Calculations on Ru2RhNi2Ga5 (R-3m, no. 166) (uniaxial ε_[0001] = +1%, ε⊥ = 0) with DFT (PBEsol) yield a reflectivity at 589 nm of 47.71 %, a refractive index at 589 nm of 2.921, an extinction coefficient κ (λ = 589 nm) of 2.640, a refractive index at 193 nm of 2.418 and an extinction coefficient κ (λ = 193 nm) of 2.521.
With r2SCAN meta-GGA, we obtain for Y2CoNi4Si3 (P-4m2, no. 115) (remark: doubtful) a total magnetic moment per atom of 0.24 μB per atom.
Calculations on YZrNO2 (I212121, no. 24) with DFT (PBEsol) yield a lowest zone-center optical phonon frequency (negative if imaginary) of -45.01 cm^-1, an ε∞ (isotropic average) of 6.220 and a n∞ (orientational average) of 2.494.
With r²SCAN+rVV10, we obtain for Mo2Ta2S3Te5 (P3m1, no. 156) a near-Fermi-level density of states (DOS, window half-width ≈ 0.4 eV) of 0.350 states/eV per atom, a spin polarization P close to the Fermi level of -5.55 % and a largest on-site spin moment of 0.412 μB.